| crystal | space group | system | functional | remark | highest Γ-point phonon frequency [1/cm] |
|---|---|---|---|---|---|
| SrMgAu2Ga2 | P-3m1 | - | DFT-PBEsol | without LO-TO splitting | 228 |
| Co2NiSi3P6 | C2 | -2.4% biaxial strain in the (010) plane | DFT-PBEsol | without LO-TO splitting | 526 |